First-principles data

Formula  Case  Theory  Remark  Result
pair of neutral Ne and Al atoms in vacuum  lowest electronic state found, head-on collision, vs. center-of-mass energy  scalar-relativistic LDA  not checked against measurements  r_min(E = 1 eV) 1.795 Å; r_min(E = 3 eV) 1.499 Å; r_min(E = 10 eV) 1.221 Å; r_min(E = 30 eV) 1.000 Å; r_min(E = 100 eV) 0.773 Å; r_min(E = 300 eV) 0.532 Å
pair of neutral Sc and Hf atoms in vacuum  lowest electronic state found, head-on collision, vs. center-of-mass energy  scalar-relativistic Hartree-Fock  not checked against measurements; lacks spin-orbit coupling, which matters here  r_min(E = 3 eV) 2.038 Å; r_min(E = 10 eV) 1.667 Å; r_min(E = 30 eV) 1.380 Å; r_min(E = 100 eV) 1.083 Å
pair of neutral O and Xe atoms in vacuum  lowest electronic state found, head-on collision, vs. center-of-mass energy  scalar-relativistic CCSD(T)  not checked against measurements  r_min(E = 1 eV) 1.705 Å; r_min(E = 3 eV) 1.555 Å; r_min(E = 10 eV) 1.364 Å; r_min(E = 30 eV) 1.171 Å; r_min(E = 100 eV) 0.938 Å; r_min(E = 300 eV) 0.702 Å
pair of neutral Mg and Ru atoms in vacuum  lowest electronic state found, head-on collision, vs. center-of-mass energy  scalar-relativistic Hartree-Fock  not checked against measurements  r_min(E = 1000 eV) 0.505 Å; r_min(E = 3000 eV) 0.335 Å
pair of neutral Si and Mo atoms in vacuum  lowest electronic state found, head-on collision, vs. center-of-mass energy  scalar-relativistic LDA  not checked against measurements  r_min(E = 1000 eV) 0.519 Å; r_min(E = 3000 eV) 0.3482 Å
pair of neutral F and Ar atoms in vacuum  lowest electronic state found, head-on collision, vs. center-of-mass energy  scalar-relativistic MP2  not checked against measurements  r_min(E = 1000 eV) 0.3593 Å; r_min(E = 3000 eV) 0.2202 Å
pair of neutral Ti and Zr atoms in vacuum  lowest electronic state found, head-on collision, vs. center-of-mass energy  scalar-relativistic PBE0  not checked against measurements  r_min(E = 1000 eV) 0.573 Å; r_min(E = 3000 eV) 0.3937 Å
pair of neutral Na and Al atoms in vacuum  lowest electronic state found, head-on collision, vs. center-of-mass energy  scalar-relativistic CCSD(T)  not checked against measurements  r_min(E = 1000 eV) 0.3447 Å; r_min(E = 3000 eV) 0.2109 Å
pair of neutral Mn and Zr atoms in vacuum  lowest electronic state found, head-on collision, vs. center-of-mass energy  scalar-relativistic CCSD(T)  not checked against measurements; less sure, as one determinant describes the pair poorly  r_min(E = 1 eV) 1.688 Å; r_min(E = 3 eV) 1.565 Å; r_min(E = 10 eV) 1.389 Å; r_min(E = 30 eV) 1.215 Å
pair of neutral H and Sb atoms in vacuum  lowest electronic state found, head-on collision, vs. center-of-mass energy  scalar-relativistic MP2  not checked against measurements  r_min(E = 1000 eV) 0.204 Å; r_min(E = 3000 eV) 0.109 Å
pair of neutral Ni and Mo atoms in vacuum  lowest electronic state found, head-on collision, vs. center-of-mass energy  scalar-relativistic MP2  not checked against measurements; far from CCSD(T), as second order isn't enough  r_min(E = 10 eV) 1.406 Å
pair of neutral Ne and Rb atoms in vacuum  lowest electronic state found, head-on collision, vs. center-of-mass energy  scalar-relativistic Hartree-Fock  not checked against measurements  r_min(E = 1 eV) 2.193 Å; r_min(E = 3 eV) 1.891 Å; r_min(E = 10 eV) 1.562 Å; r_min(E = 30 eV) 1.238 Å; r_min(E = 100 eV) 0.908 Å; r_min(E = 300 eV) 0.683 Å
an isolated pair of neutral Al and Zr atoms  lowest electronic state found, head-on collision, by centre-of-mass energy  scalar-relativistic PBE0  not checked against measurements  r_min(E = 1 eV) 1.957 Å; r_min(E = 3 eV) 1.806 Å; r_min(E = 10 eV) 1.563 Å; r_min(E = 30 eV) 1.304 Å; r_min(E = 100 eV) 1.014 Å; r_min(E = 300 eV) 0.736 Å
pair of neutral P and Cl atoms in vacuum  lowest electronic state found, head-on collision, vs. center-of-mass energy  scalar-relativistic ωB97M-V  not checked against measurements  r_min(E = 1 eV) 1.554 Å; r_min(E = 3 eV) 1.494 Å; r_min(E = 10 eV) 1.363 Å; r_min(E = 30 eV) 1.182 Å; r_min(E = 100 eV) 0.925 Å; r_min(E = 300 eV) 0.651 Å
pair of neutral Cs and Lu atoms in vacuum  lowest electronic state found, head-on collision, vs. center-of-mass energy  scalar-relativistic PBE0  not checked against measurements  r_min(E = 1000 eV) 0.744 Å; r_min(E = 3000 eV) 0.550 Å
pair of neutral Sn and Bi atoms in vacuum  lowest electronic state found, head-on collision, vs. center-of-mass energy  scalar-relativistic Hartree-Fock  not checked against measurements; lacks spin-orbit coupling, which matters here  r_min(E = 1 eV) 2.331 Å; r_min(E = 3 eV) 2.140 Å; r_min(E = 10 eV) 1.871 Å; r_min(E = 30 eV) 1.602 Å; r_min(E = 100 eV) 1.304 Å
an isolated pair of neutral He and Hg atoms  lowest electronic state found, head-on collision, by centre-of-mass energy  scalar-relativistic PBE0  not checked against measurements  r_min(E = 1000 eV) 0.3083 Å; r_min(E = 3000 eV) 0.1874 Å
an isolated pair of neutral Si and Tl atoms  lowest electronic state found, head-on collision, by centre-of-mass energy  scalar-relativistic ωB97M-V  not checked against measurements  r_min(E = 300 eV) 0.832 Å; r_min(E = 1000 eV) 0.587 Å; r_min(E = 3000 eV) 0.409 Å
pair of neutral In and Hf atoms in vacuum  lowest electronic state found, head-on collision, vs. center-of-mass energy  scalar-relativistic LDA  not checked against measurements  r_min(E = 300 eV) 0.968 Å; r_min(E = 1000 eV) 0.730 Å; r_min(E = 3000 eV) 0.537 Å
pair of neutral Li and Pd atoms in vacuum  lowest electronic state found, head-on collision, vs. center-of-mass energy  scalar-relativistic CCSD(T)  not checked against measurements  r_min(E = 1 eV) 1.518 Å; r_min(E = 3 eV) 1.379 Å; r_min(E = 10 eV) 1.162 Å; r_min(E = 30 eV) 0.946 Å; r_min(E = 100 eV) 0.704 Å; r_min(E = 300 eV) 0.4998 Å
an isolated pair of neutral Cl and Se atoms  lowest electronic state found, head-on collision, by centre-of-mass energy  scalar-relativistic MP2  not checked against measurements  r_min(E = 1 eV) 1.678 Å; r_min(E = 3 eV) 1.610 Å; r_min(E = 10 eV) 1.464 Å; r_min(E = 30 eV) 1.271 Å; r_min(E = 100 eV) 1.010 Å; r_min(E = 300 eV) 0.748 Å
pair of neutral Zn and Sb atoms in vacuum  lowest electronic state found, head-on collision, vs. center-of-mass energy  scalar-relativistic PBE0  not checked against measurements  r_min(E = 1000 eV) 0.635 Å; r_min(E = 3000 eV) 0.4571 Å
pair of neutral W and Hg atoms in vacuum  lowest electronic state found, head-on collision, vs. center-of-mass energy  scalar-relativistic ωB97M-V  not checked against measurements  r_min(E = 300 eV) 1.019 Å; r_min(E = 1000 eV) 0.778 Å; r_min(E = 3000 eV) 0.588 Å
pair of neutral N and Pt atoms in vacuum  lowest electronic state found, head-on collision, vs. center-of-mass energy  scalar-relativistic ωB97M-V  not checked against measurements; lacks spin-orbit coupling, which matters here  r_min(E = 1 eV) 1.360 Å; r_min(E = 3 eV) 1.315 Å; r_min(E = 10 eV) 1.211 Å; r_min(E = 30 eV) 1.062 Å; r_min(E = 100 eV) 0.860 Å
pair of neutral N and Ni atoms in vacuum  lowest electronic state found, head-on collision, vs. center-of-mass energy  scalar-relativistic ωB97M-V  not checked against measurements  r_min(E = 1 eV) 1.280 Å; r_min(E = 3 eV) 1.217 Å; r_min(E = 10 eV) 1.088 Å; r_min(E = 30 eV) 0.919 Å; r_min(E = 100 eV) 0.710 Å; r_min(E = 300 eV) 0.538 Å
pair of neutral Na and Ar atoms in vacuum  lowest electronic state found, head-on collision, vs. center-of-mass energy  scalar-relativistic PBE0  not checked against measurements  r_min(E = 1 eV) 2.129 Å; r_min(E = 3 eV) 1.825 Å; r_min(E = 10 eV) 1.508 Å; r_min(E = 30 eV) 1.202 Å; r_min(E = 100 eV) 0.841 Å; r_min(E = 300 eV) 0.604 Å
pair of neutral Ti and Fe atoms in vacuum  lowest electronic state found, head-on collision, vs. center-of-mass energy  scalar-relativistic ωB97M-V  not checked against measurements  r_min(E = 1000 eV) 0.507 Å; r_min(E = 3000 eV) 0.341 Å
pair of neutral C and Au atoms in vacuum  lowest electronic state found, head-on collision, vs. center-of-mass energy  scalar-relativistic LDA  not checked against measurements  r_min(E = 1000 eV) 0.4518 Å; r_min(E = 3000 eV) 0.3005 Å
an isolated pair of neutral He and S atoms  lowest electronic state found, head-on collision, by centre-of-mass energy  scalar-relativistic r²SCAN  not checked against measurements  r_min(E = 1 eV) 1.826 Å; r_min(E = 3 eV) 1.225 Å; r_min(E = 10 eV) 0.932 Å; r_min(E = 30 eV) 0.731 Å; r_min(E = 100 eV) 0.523 Å; r_min(E = 300 eV) 0.3394 Å
pair of neutral Si and Ca atoms in vacuum  lowest electronic state found, head-on collision, vs. center-of-mass energy  scalar-relativistic r²SCAN  not checked against measurements  r_min(E = 1000 eV) 0.4326 Å; r_min(E = 3000 eV) 0.273 Å
pair of neutral Mn and Ir atoms in vacuum  lowest electronic state found, head-on collision, vs. center-of-mass energy  scalar-relativistic ωB97M-V  not checked against measurements  r_min(E = 300 eV) 0.853 Å; r_min(E = 1000 eV) 0.643 Å; r_min(E = 3000 eV) 0.4651 Å
pair of neutral Ni and Cd atoms in vacuum  lowest electronic state found, head-on collision, vs. center-of-mass energy  scalar-relativistic PBE0  not checked against measurements  r_min(E = 1 eV) 2.001 Å; r_min(E = 3 eV) 1.847 Å; r_min(E = 10 eV) 1.605 Å; r_min(E = 30 eV) 1.360 Å; r_min(E = 100 eV) 1.089 Å; r_min(E = 300 eV) 0.843 Å